- zinc(II) oxide, N atom occupying an O lattice site paired with a Cu atom occupying a Zn lattice site, charge state 0, Cs symmetry: HSE06 at r2SCAN's lattice d(N–Cu) at the defect 1.811 Å